We ran PBEsol on r²SCAN+rVV10 geometries on (Ga, F) co-substituted perovskite SrZrO3 (1 Ga on Zr sites and 1 F on O sites per 8 formula units) (stress-free P1 cell, most stable ordering found, pseudocubic frame with a ≤ b ≤ c) (remark: not checked against measurements) and found that its mean Born effective charge Z*aa of F is -1.35 e, its ⟨Z*bb⟩ of F is -1.26 e and its mean fluorine Born dynamical charge along c is -2.28 e.